Computed values

| Crystal | Symmetry | Functional | Mean electronic relative permittivity | Long-wavelength refractive index (mean over directions) |
|---|---|---|---|---|
| trigonal BaBeAsH | P3m1 | PBEsol | 9.761 | 3.124 |
| Na2SeI4 | I4/mmm | AK13 | 4.099 | 2.025 |